According to RPBE at r²SCAN's lattice, the C–C complex (C_O–C_Al) in α-Al2O3 (charge 0, C1 symmetry, local vibrational mode: the 2nd highest of 3) (remark: its lab check passed, but had no case like this) has a harmonic vibrational frequency of 1073 cm^-1.

According to DFT-PBEsol, the band of the C-H stretch of CH bonded to two C and Ir (4 modes per cell) at the reacting site after the step O-H* + Ir(MeCp)(chd) → O-Ir(chd)* + MeCpH (chd = 1,3-cyclohexadiene) on SiO2(101) (α-cristobalite, 4.9 single silanols/nm²) (cell covering 1.6 square nanometres) (remark: such values missed their lab check in r2SCAN+rVV10; the product may have lower forms) has an intensity-weighted centroid of the harmonic frequencies of 3073 cm^-1.

At the DFT-r2SCAN level, Ge on Y's site next to Si on Y's site in cubic Y2O3 [Ia-3] (charge +2, C1 symmetry, local vibrational mode: the highest of 4 found about its light atoms, mainly a stretch of O-Si) (remark: its lab check passed, but had no case like this) shows a harmonic vibrational frequency of 831 cm^-1, a harmonic vibrational frequency with silicon-30 substituted for the defect's silicon-28 atom of 823 cm^-1 and a harmonic frequency ω with an O atom 1.66 Å away from the defect's Si labeled as ¹⁸O instead of ¹⁶O of 804 cm^-1.

At the RPBE level, the H–N complex (H_i–N_B) in h-BN (at the measured lattice, charge 0, Cs symmetry, local vibrational mode: the only one, mainly a stretch of N-H) shows a harmonic vibrational frequency of 3563 cm^-1.

At the r²SCAN+rVV10 level, a gain peak (mostly the O-H stretch of weakly hydrogen-bonded OH bonded to Si) in the infrared difference spectrum (after less before, reacting groups only, field normal to the surface, 20 cm-1 line width) of the step O-H* + MoO2Cl2 → O-MoO2Cl* + HCl on OH-functionalized Si(111) surface with one group bonded to each top-layer Si (cell covering 1.2 square nanometres) (remark: an idealized termination; the product may have lower forms) shows a harmonic frequency of 3743 cm^-1.

According to DFT-PBEsol, the band of the antisymmetric deformation of CH3 bonded to N (the higher in wavenumber of 2 such; 2 modes per cell) at the reacting site before the step NMe2* → NMe* + CH3* (earlier: NMe2 is adsorbed alone) on bare Mo(110) surface (cell covering 1.1 square nanometres) (remark: such values missed their lab check in r2SCAN+rVV10) has an intensity-weighted centroid of the harmonic frequencies of 1409 cm^-1.

According to r²SCAN+rVV10, the band of the antisymmetric Hf-O stretch of OH bonded to two Hf (mixed with the bend of OH bonded to two Hf; one mode per cell) at the reacting site after the step O-H* + (O)2HfCl2* → (O)3HfCl* + HCl (earlier: HfCl4 binds at O-H and loses Cl as HCl, then the grafted group loses Cl as HCl to another O-H; one surface proton had also moved) on hydroxylated m-HfO2(001) (7.6 μ-OH per nm²) (cell covering 1.1 square nanometres) (remark: such values missed their lab check in r2SCAN+rVV10; the product may have lower forms; less sure, as it couples to atoms that were held) has a harmonic frequency of 537 cm^-1.

According to PBEsol at r²SCAN's lattice, interstitial H in Cu2O [Pn-3m] (charge 0, D2d symmetry, local vibrational mode: the highest of 2 found about its light atoms) has a harmonic vibrational frequency of 1098 cm^-1.